1. trigonal PdAuCuSn$_2$ (P3m1): PET-MAD-S 1.6 (machine-learned potential) lowest optical phonon frequency at Γ (imaginary shown as negative) 32.32 cm^-1